Calculated properties

1. Ba4MgSb3O12 (Im-3m): r²SCAN formation energy from the elements -2.43 eV atom⁻¹
2. HfTiSi (#189): r²SCAN formation energy from the elements -0.80 eV atom⁻¹
3. PuWN3 (#161): r²SCAN formation energy from the elements -1.06 eV atom⁻¹
4. Ce5Ho3N8 (#166): r²SCAN formation energy from the elements -1.80 eV atom⁻¹